Simulation summary

At the r2SCAN + spin-orbit coupling level, Zr6O11 (zirconium oxide) in Pmm2 (remark: The undoped crystal's own electrons and holes change the coefficient by 10 μV/K or more up to 10¹⁸ per cm³ at 600 K and up to 10¹⁹ at 900 K, and the second set's often at heavier doping and lower temperature too. Those values hang on the gap, and on giving electrons and holes the same relaxation time. r2SCAN usually makes a gap too narrow. HSE06 gives these bands a gap of 1.15 eV) shows an intrinsic thermopower at 300 K of -2 μV/K and an intrinsic thermopower at 900 K of -8 μV/K.